DFT results

alpha-quartz SiO₂, B replacing Si neighboring H in an interstitial position (B_Si–Hᵢ), charge +1, spin 1/2, about C1 symmetry, nucleus: O with 1 B at 1.48 Å and 1 Si at 1.71 Å, with the most spin
functional: PBEsol on HSE06 geometries
remark: HSE06, which gave the structure, may spread the hole too far
¹⁷O Fermi contact term: -18.0 MHz
anisotropic part b of the ¹⁷O hyperfine interaction (A∥ = a_iso + 2b): -65.1 MHz
CQ(¹⁷O): 7.30 MHz
Voronoi spin population of the atom: 0.416 electrons

monoclinic HfO₂ (P2₁/c), Mn replacing Hf (Mn_Hf), charge 0, spin 3/2, about C1 symmetry, nucleus: O with 1 Mn at 2.05 Å and 3 Hf at 2.16 to 2.27 Å, 2.05 Å from the atom with the most spin
functional: PBEsol on HSE06 geometries
¹⁷O Fermi contact term: -0.56 MHz
anisotropic part b of the ¹⁷O hyperfine interaction (A∥ = a_iso + 2b): 1.64 MHz
CQ(¹⁷O): -2.60 MHz
Voronoi spin population of the atom: 0.003 electrons